First-principles data

Compound & Symmetry & Case & Theory & Remark & Result \\
\hline
Cs4Pb4I7Cl5 & Pm, no. 6 & - & DFT-PBEsol & - & formation energy -1.3 eV/atom \\
Rb2PbSn2Se4 & C2/m, no. 12 & - & rMS-RPBEl & doubtful: it includes the strain energy of another functional's geometry & formation energy -0.7 eV/atom \\
BaSrIr2O6 & P3m1, no. 156 & - & DFT-PBEsol & doubtful: two programs disagree under PBEsol & extinction coefficient at 193 nm 1.276 \\
Mg3CdZn3O7 & Cm, no. 8 & neutral O vacancy (site 1 of 7), pure-element reservoirs, 28-atom supercell & DFT-PBEsol & - & formation energy 3.3 eV \\